DFT results

Formula  Space group  Case  Method  Remark  Result
ordered In0.75Ga0.25As0.75P0.25  P4/mmm  -2.4% biaxial strain in the (001) plane  DFT (r2SCAN)  -  ε_⊥ (normal to the (001) plane) 1.517 %
PbTi2ZrO6  Fm-3m  at 8 GPa  SCAN  doubtful: the run may have ended in a false, metastable or unconverged electronic or spin state  mean density of states in a window of roughly ±0.2 eV centred on E_F 0.601 states/eV per atom; largest on-site spin moment 0.000 μB